DFT results

Zr₃TaC₄ (R3̄m, no. 166), neutral Zr_Ta, 32-atom cell, from the pure elements by DFT-PBEsol => formation energy -0.51 eV
LiHS (Pcca), neutral S vacancy (site 2 of 2), 48-atom cell, from the pure elements by AM05 (remark: doubtful: it includes the strain energy of another functional's geometry) => formation energy 2.25 eV
W (Im-3m), neutral H interstitial, 32-atom cell, from the pure elements by PET-MAD-S 1.6 (machine-learned potential) => formation energy 1.11 eV
GeSi2C2Sn (P3m1), neutral Sn vacancy, 24-atom cell, from the pure elements by DFT-PBEsol => formation energy 3.75 eV
AgTaS₃ (Cmcm, no. 63), neutral Ta_Ag, 30-atom cell, from the pure elements by DFT-PBEsol => formation energy 1.10 eV
skutterudite LaOs₄As₁₂, neutral Os_As, 34-atom cell, from the pure elements by DFT-PBE => formation energy 2.41 eV
LiAsSe₂ (C2/m, no. 12), neutral Liᵢ, 32-atom cell, from the pure elements by DFT-PBE (remark: doubtful: it includes the strain energy of another functional's geometry) => formation energy -1.16 eV
MoSSe (P6̄m2, no. 187), neutral Se_S, under +2% of biaxial strain in the (0001) plane, 24-atom cell, from the pure elements by PBE+D2 (remark: doubtful: it includes the strain energy of another functional's geometry) => formation energy 0.31 eV